{"formula": "single Rh adatom at an A step (with a square microfacet) of Re(0001)", "xc": "transition-state theory on RPBE with r2SCAN+rVV10's prefactor", "remark": "the same calculation in r2SCAN+rVV10 missed its lab check on barriers", "rate constant k(25 °C) per path for terrace hops [s⁻¹]": 8200, "rate constant k(100 °C) per path for terrace hops [s⁻¹]": 440000, "rate constant k(250 °C) per path for terrace hops [s⁻¹]": 4.1e+07, "rate constant k(400 °C) per path for terrace hops [s⁻¹]": 5.1e+08}
{"formula": "Sb/Au(100), single adatom at a close-packed step", "xc": "transition-state theory on PBEsol with r2SCAN+rVV10's prefactor", "remark": "the same calculation in r2SCAN+rVV10 missed its lab check on barriers", "rate constant k(25 °C) per path for terrace hops [s⁻¹]": 0.00024, "rate constant k(100 °C) per path for terrace hops [s⁻¹]": 0.39, "rate constant k(250 °C) per path for terrace hops [s⁻¹]": 1800, "rate constant k(400 °C) per path for terrace hops [s⁻¹]": 190000}